With HSE12s, we obtain for Br2 Li4 N1 Na1(11-20) surface [R-3m, rhombohedral] (d_slab = 7.6 Å) a theoretical smallest direct gap of 2.180 eV.
Calculations on yttrium-site gadolinium in intermetallic Y2TaPt9 [P4/mmm, tetragonal] (1-in-4 replacement) with DFT-PBEsol yield a lattice constant a of 4.028 Å, a lattice constant c of 12.10 Å, a mean distance from the doped site to its 12 nearest neighbours of 2.888 Å and a change in volume per atom of 0.253 %.
Calculations on intermetallic Pd4Cu5 [Immm, orthorhombic] with DFT (LDA) yield a volume of 12.4 Å³/atom.
With DFT-PBEsol, we obtain for tellurium-site iodine (site 3 of 3) in Ag3VTe4 (silver vanadium telluride) [Pmn2_1, orthorhombic] (1-in-16 replacement) a substitution energy of -0.28 eV.
Calculations on a neutral germanium-on-tin antisite defect in Bi2 Ge1 Sn1 Te5 [R3m, rhombohedral] (36-atom simulation cell, with respect to the elemental phases) with DFT (LDA) (remark: doubtful: it includes the strain energy of another functional's geometry) yield a formation energy of 0.47 eV.
With hybrid DFT (HSE06), we obtain for the (100) surface of Rb2AgCl7 (rubidium silver chloride) [C2/m, monoclinic] (d_slab = 10.0 Å) a theoretical smallest direct gap of 1.854 eV.
With MACE-MPA-0 (machine-learned potential), we obtain for Cu3 Ge2 Ni1 Si2 Sr4 [Fmm2, orthorhombic] a shear modulus (Hill average) of 25.61 GPa, a Young's modulus (Hill average) of 62.55 GPa, a highest zone-centre vibration of the computed cell of 239.2 cm⁻¹, a Poisson's ratio (Hill average) of 0.221, a longitudinal speed of sound in a polycrystal of 3.813 km/s and a transverse speed of sound in a polycrystal of 2.281 km/s.
With DFT (LDA), we obtain for ScAuGa [Pnma] a density of states within about 0.4 eV of the Fermi level of 0.569 states/eV per atom.
Calculations on a thin film exposing the (11-20) face of TaTiSi2 (tantalum titanium silicide) (t_film ≈ 7 Å, surface ∥ parent {110}_cubic, outermost Si → Ge) with vdW-DF-cx yield a density of states within about 0.2 eV of the Fermi level of 0.799 states/eV per atom, a spin polarisation near the Fermi level of 7.97 % and a largest spin moment on one atom of 0.196 μB.
With rev-vdW-DF2, we obtain for a sheet of ZrSnSSe3 [Pmn21] (2 layers) a density of states within about 0.2 eV of the Fermi level of 0.202 states/eV per atom.
Calculations on phosphorus-site antimony (next to 4 In) in ordered In0.875Al0.125P0.25As0.75 [Pmm2, orthorhombic] (1-in-4 replacement) with DFT (r2SCAN) yield a lattice constant a of 4.271 Å, a lattice constant b of 8.597 Å, a lattice constant c of 12.01 Å, a mean distance from the doped site to its 4 nearest neighbours of 2.756 Å and a change in volume per atom of 2.100 %.
Calculations on a 2D form of Sc2Se3 (scandium(III) selenide) [R-3m, rhombohedral] (3L) with TASK yield an ionization potential of 6.81 eV.
Calculations on YC2 (yttrium dicarbide) [C2/m, monoclinic] with r²SCAN+rVV10 yield a density of states within about 0.4 eV of the Fermi level of 0.113 states/eV per atom.
With DFT-PBEsol, we obtain for intermetallic CaPd4In2Sn [R-3m, rhombohedral] a density of states within about 0.4 eV of the Fermi level of 0.346 states/eV per atom, a shear modulus (Hill average) of 30.47 GPa, a Young's modulus (Hill average) of 83.65 GPa, an elastic constant C11 of 167.1 GPa, an elastic constant C12 of 88.53 GPa and an elastic constant C13 of 80.10 GPa.
Calculations on Pb substituting for Ga (site 1 of 6) in InGa6P7 [R3m] (1 in 18) with DFT (LDA) (remark: doubtful) yield a net spin moment of the cell of 0.087 μB and a largest spin moment on one atom of 0.009 μB.
Calculations on intermetallic TiNiAl6 [C2, monoclinic] with DFT (r2SCAN) yield a density of states within about 0.4 eV of the Fermi level of 0.386 states/eV per atom.
Calculations on S substituting for P in CaFeIrP2 [I-4m2] (1 in 10) with DFT (r2SCAN) (remark: doubtful: the cells may differ in a second way, such as a distortion that only some of them made, so their differences needn't come from the stated change) yield a lattice constant a of 3.853 Å, a lattice constant c of 10.95 Å, a mean distance from the doped site to its 5 nearest neighbours of 2.437 Å and a change in volume per atom of 7.810 %.
Calculations on the (100) surface of ScMo5 [Cmmm] (11.1 Å film) with DFT-PBEsol yield a work function of 4.44 eV.
With WC, we obtain for the (010) surface of BaMg2S3 (barium magnesium sulfide) [Immm, orthorhombic] (d_slab = 5.2 Å) (remark: doubtful: it includes the strain energy of another functional's geometry) a surface energy of 0.49 J/m2.
Calculations on intermetallic YAgIn5 [P4/mmm, tetragonal] with DFT-PBEsol yield a bulk modulus of 62 GPa.
With DFT (r2SCAN), we obtain for the (110) surface of PtGe2 (platinum digermanide) [Pnnm, orthorhombic] (d_slab = 16.9 Å) a work function of 4.44 eV.
Calculations on barium-site strontium in Ba2LaTaO6 (barium lanthanum tantalum oxide) [C2/m, monoclinic] (1-in-8 replacement) with DFT (r2SCAN) yield a lattice constant a of 10.49 Å, a lattice constant b of 6.081 Å, a lattice constant c of 6.152 Å, a mean distance from the doped site to its 5 nearest neighbours of 2.643 Å and a change in volume per atom of -0.755 %.
With PET-OMat-S (machine-learned potential), we obtain for intermetallic NiCu2Sn4 [R-3m, rhombohedral] (remark: without LO-TO splitting) a highest zone-center phonon of 227 cm-1.
Calculations on VCrIrSi (vanadium chromium iridium silicide) [F-43m, cubic] with hybrid DFT (HSE06) yield a density of states within about 0.4 eV of the Fermi level of 0.097 states/eV per atom.
Calculations on the (10-10) surface of Rb2LiCrBr6 (rubidium lithium chromium bromide) [P-3m1, trigonal] (d_slab = 18.9 Å) with DFT (r2SCAN) yield an ionization potential of 5.99 eV.
With DFT (r2SCAN), we obtain for the (110) surface of LiScIrSb (lithium scandium iridium antimonide) [F-43m, cubic] (d_slab = 9.0 Å) a surface energy of 1.13 J/m2.
Calculations on gallium-site titanium (site 3 of 6) in Al1 As4 Ga6 P3 [Cm, monoclinic] (1-in-18 replacement) with hybrid DFT (HSE06) yield a net spin moment of the cell of 1 μB and a largest spin moment on one atom of 0.861 μB.
Calculations on Mo substituting for Zr in ZrB2 [P-3m1] (1 in 18) with DFT (r2SCAN) yield a density of states within about 0.4 eV of the Fermi level of 0.149 states/eV per atom.
With DFT (r2SCAN), we obtain for In2SbP [P-4m2] a density of 5.252 g/cm³, a mean distance to the nearest neighbour of 2.656 Å, a mean distance from P to its 4 nearest neighbours of 2.612 Å and a mean distance from Sb to its 4 nearest neighbours of 2.790 Å.
Calculations on the (100) surface of Y4N3 [I4/mmm] (7.3 Å film) with SOGGA yield a work function of 2.31 eV.
With MACE-MPA-0 (machine-learned potential), we obtain for a neutral nickel-on-silicon antisite defect (site 1 of 3) in Ca2Pt3NiSi4 (calcium platinum nickel silicide) [P-4m2, tetragonal] (30-atom simulation cell, with respect to the elemental phases) a formation energy of 0.73 eV.
Calculations on intermetallic La2Ir3Ni [R-3m, rhombohedral] with vdW-DF-C09 yield a density of states within about 0.4 eV of the Fermi level of 0.699 states/eV per atom.